Calculated properties

bare Ru(0001) surface, C atom (in C4H10AlO; bonded to 3 H and C; one of 2 alike) of reacted AlMe2(OiPr) (split into C4H10AlO (on Ru) and CH3 (on Ru)), adsorbed at a surface density of 0.99 × 10¹⁴ per cm² by r²SCAN on r²SCAN+rVV10 geometries (remark: other products may be lower; a charge-transfer final state, so the main line may lie higher) -> Bader charge of C with the core hole (hole charge included) -1.11 e, screening electrons gained by the adsorbate with the core hole (Bader count, which overstates charge transfer) 0.49
amorphous SiO2 bearing 4.1 OH groups per square nanometer, C atom (in a molecule with no bond to the surface; bonded to 3 H and N; one of 8 alike) of intact adsorbed Mo(NMe2)4, adsorbed at a surface density of 0.69 × 10¹⁴ per cm² by r²SCAN on r²SCAN+rVV10 geometries (remark: one small patch, and a learned potential made the glass; the surface is metastable, as it has a lower form; at best metastable, as a reacted form is lower) -> ground-state Bader charge of C 0.33 e, Bader charge of C with the core hole (hole charge included) -0.77 e, screening electrons gained by the adsorbate with the core hole (Bader count, which overstates charge transfer) 0.06, difference between the highest and lowest initial-state C 1s shifts of like atoms 0.37 eV
hydroxylated m-HfO2(-111) with terminal and bridging OH coverages of 2.3 and 2.3 nm⁻², C atom (bonded to H, 2 C and Co; one of 5 alike) of intact adsorbed CoCp(CO)2, adsorbed at a surface density of 0.76 × 10¹⁴ per cm² by r²SCAN on r²SCAN+rVV10 geometries (remark: a bond of the surface opens) -> ground-state Bader charge of C -0.17 e, difference between the highest and lowest initial-state C 1s shifts of like atoms 0.17 eV
clean RuAl(110) surface, C atom (bonded to 3 H and Si; one of 3 alike) of intact adsorbed SiMe3(OMe), adsorbed at a surface density of 1.00 × 10¹⁴ per cm² by r²SCAN on r²SCAN+rVV10 geometries (remark: at best metastable, as a reacted form is lower; the hole is probably overscreened in this small cell; a charge-transfer final state, so the main line may lie higher) -> Bader charge of C with the core hole (hole charge included) -1.42 e, screening electrons gained by the adsorbate with the core hole (Bader count, which overstates charge transfer) 0.53
bare Mo(110), C atom (in C3H7Si; bonded to 2 H and 2 C) of reacted Si(nPr)Cl3 (split into C3H7Si (on Mo) and 3 × Cl (on Mo)), coverage 0.89 per nm² by r²SCAN on r²SCAN+rVV10 geometries (remark: other products may be lower) -> ground-state Bader charge of C 0.07 e
4H-SiC, C-on-Si antisite, 4H polytype, charge 0, on the Si site with 4 C at 1.88 to 1.89 Å, atom: C with 4 C at 1.67 to 1.68 Å, part of the defect by DFT (r2SCAN) -> ground-state Bader charge of C 0.09 e
bare Ir(111) surface, C atom (bonded to O, and to Ir of the surface) of intact adsorbed CO, adsorbed at a surface density of 0.98 × 10¹⁴ per cm² by r²SCAN on r²SCAN+rVV10 geometries -> ground-state Bader charge of C 1.02 e, Bader charge of C with the core hole (hole charge included) 0.30 e, screening electrons gained by the adsorbate with the core hole (Bader count, which overstates charge transfer) 1.08
hydrogen-passivated Si(100)-2×1 surface with a single H on every dimer atom, C atom (in CH3; bonded to 3 H, and to Si of the surface) of reacted GaMe3 (split into C2H6Ga (on Si) and CH3 (on Si)), adsorbed at a surface density of 0.85 × 10¹⁴ per cm² by r²SCAN on r²SCAN+rVV10 geometries (remark: other products may be lower) -> ground-state Bader charge of C -0.73 e, Bader charge of C with the core hole (hole charge included) -1.41 e, screening electrons gained by the adsorbate with the core hole (Bader count, which overstates charge transfer) 0.30